Calculated properties

Calculations on orthorhombic barium strontium titanium oxide (Ba5SrTi4O14) [#38] with DFT (r2SCAN) yield an electron effective mass of 0.68 electron masses.